We ran PBEsol on Al3 Ga3 N5 P1 (#8) (+1.5% biaxial strain in the (001) plane) and found that its density of electronic states g(E) within roughly 0.4 eV on either side of the Fermi level is 0.017 states/eV per atom, its strain energy per atom is 4.707 meV/atom and its average in-plane stress (tensile positive) is 4.132 GPa.
When O3 Pb1 Sb1 (#225) is calculated with PBE (remark: doubtful: it includes the strain energy of another functional's geometry), the ΔE<sub>f</sub> is -1.11 eV atom⁻¹.
When La1 O8 Ta2 Y1 (#3) is calculated with MACE-MPA-0 (machine-learned potential), the shear modulus (VRH average) is 57.46 GPa, the E<sub>Hill</sub> is 149.9 GPa, the ν (Hill average) is 0.304, the polycrystalline longitudinal sound velocity is 5.259 km s⁻¹, the transverse sound velocity v<sub>t</sub> of the polycrystalline aggregate is 2.788 km s⁻¹ and the θ<sub>D</sub> from the mean sound velocity is 390.2 K.
We ran PET-OMat-S (machine-learned potential) on Na1 S2 Zr1 (#160) and found that its volume is 20.3 Å³/atom.
When a sheet of Mo2S3Se (-1.2% biaxial strain in its plane) is calculated with r2SCAN, the mean NN distance is 2.416 angstrom, the thickness t measured between outermost atomic centres is 3.285 angstrom, the shortest center-to-vertex distance in the Se coordination polyhedron is 2.520 angstrom and the distance from Se to its farthest first-shell neighbor is 2.524 angstrom.
We ran PBEsol on Mg1 O3 Zn2 (#119) (-0.5% biaxial strain in the (100) plane) and found that its lowest optical phonon frequency at Γ (imaginary shown as negative) is 116.0 cm⁻¹, its mean electronic dielectric constant ε<sub>∞</sub> is 4.210 and its long-wavelength index of refraction (isotropic average) is 2.052.
We ran PBEsol on Ga1 In1 P1 Sb1 (#156) (-1% biaxial strain in the (0001) plane) and found that its density of electronic states g(E) within roughly 0.2 eV on either side of the Fermi level is 0.188 states/eV per atom, its avg. Fermi velocity v<sub>F</sub> is 3.533 10⁵ m/s, its strain energy per atom is 1.709 meV/atom and its average in-plane stress (tensile positive) is -0.987 GPa.
We ran PBE on V2H (C2/m) and found that its density of electronic states g(E) within roughly 0.2 eV on either side of the Fermi level is 0.739 states/eV per atom and its avg. Fermi velocity v<sub>F</sub> is 3.346 10⁵ m/s.